First-principles data

hybrid DFT (HSE06) run on ferroelectric orthorhombic HfO₂, carbon incorporated on the oxygen sublattice adjacent to carbon incorporated on the oxygen sublattice (C_O–C_O), lowest-energy configuration for each charge state (remark: not checked against measurements) finished: relaxation volume in charge state 0 = 6.9 Å^3, slope of the defect formation energy versus biaxial strain in the (001) plane (tensile positive) for charge state 0 = -353 meV/%, strain derivative of the defect formation energy under uniaxial tension along [100], charge state 0 = -140 meV/%
DFT (r2SCAN) run on Si₃N₄ in P6₃/m, β-Si₃N₄-type lattice, compressed along [10-10], other strains unconstrained (remark: not checked against measurements) finished: ideal strength in compression (first peak of true stress vs. strain) = 31.5 GPa, compressive strain (L0 − L)/L0 at the stress peak = 12 %, ratio of theoretical strength to Young's modulus (σth/E) = 0.091
r²SCAN+rVV10 run on amorphous SiO₂ with 4.1×10¹⁴ OH/cm², reaction [C4H12NSi]* + Ru(dmbd)(CO)3 → [C4H12NSi]Ru(dmbd)(CO)2* + CO (Ru(dmbd)(CO)3 = tricarbonyl(2,3-dimethylbutadiene)ruthenium) at a full inhibitor layer of bis(dimethylamino)dimethylsilane (bound by SiMe2(NMe2)2 + H* → SiC4H12N* + C2H7N; 2.1 per nm²), slab cell with a surface area of 1.45 nm² (remark: not checked against measurements; an unconfirmed saddle; one patch of a glass that a learned potential made; the slab has a lower form) finished: transition-state energy relative to the separated reactants = 1.05 eV, activation barrier relative to the adsorbed state = 1.78 eV
transition-state theory on rev-vdW-DF2//r²SCAN+rVV10 run on otherwise H-terminated Ge(110), reaction SiHCl3(g) → SiCl3* + H* (dissociative adsorption) at two bonded surface atoms (bare Ge and bare Ge), lateral cell area of 1.36 nm² (remark: r2SCAN+rVV10 missed its lab check on barriers) finished: log rate (base 10, s⁻¹ per free site) with the gas at 1 Torr as the initial state, at 300 °C = -4.9, log rate (base 10, s⁻¹ per free site) with the gas at 1 Torr as the initial state, at 400 °C = -4.0, log rate (base 10, s⁻¹ per free site) with the gas at 1 Torr as the initial state, at 500 °C = -3.3, log₁₀ of the first-order rate constant for reaction from the adsorbed state, in s⁻¹, at 300 °C = 3.4, log₁₀ of the first-order rate constant for reaction from the adsorbed state, in s⁻¹, at 400 °C = 4.7, log₁₀ of the first-order rate constant for reaction from the adsorbed state, in s⁻¹, at 500 °C = 5.6
r²SCAN+rVV10 run on free-standing (101) slab of tetragonal (P42/nmc) Hf₀.₅Zr₀.₅O₂ with 5 cation layers, indexing cell: 3.6 × 3.6 × 5.2 Å, cation order: alternating Hf/Zr planes, H₂O coverage: 3 per 45 Å² cell on each face (remark: not checked against measurements; it may have no barrier to the lower form; only metastable) finished: surface stress along the 7.16 Å cell edge (tensile positive) = 0.11 N/m, surface stress τ transverse to the 7.16 Å unit-cell edge (τ > 0 tensile) = 2.28 N/m, unsigned shear surface stress along the cell's 7.16 Å side = 0.20 N/m
harmonic transition-state theory on optB88-vdW//rev-vdW-DF2 run on Rh(CH₃CH(CH₂)CH₃)F₅* + H* → RhF₅* + CH₃CH(CH₃)CH₃* on the Al/Rh-terminated RhAl(110) surface (remark: the same calculation in rev-vdW-DF2 missed its lab check on barriers; only an estimate, as no saddle converged; a reactant or product has no intact minimum) finished: lg(k_rev/s⁻¹) at 300 °C, site-normalised, unit coverages = -14.5
ωB97X-D3(BJ) run on first-order saddle point on the gas-phase reaction path from HfCl₄ + Si(NH₂)₄ to Hf(NHSi(NH₂)₃)Cl₃ + HCl, singlet path; second reactant: a molecular model of an amino group; surface modeled: silicon nitride (remark: another of the model's groups binds in the highest saddle, which may lie too low) finished: distance between the H and Cl atoms of the bond being made = 1.34 Å, Mayer bond order of the developing hydrogen–chlorine bond = 0.82
LAK + a wind-force scattering model run on HfAl in Cmcm, vacancy-mediated Al self-diffusion jump, jump vector (1, 0.14, 0.5) in fractional coordinates, jump length 4.18 Å (remark: the same calculation in r2SCAN missed its lab check; another atom leaves its site on the way; its sign is often wrong in transition metals) finished: wind effective valence times resistivity, K, with the current parallel to the atomic jump (negative sign for a wind force along the electron flow) = -40 μΩ cm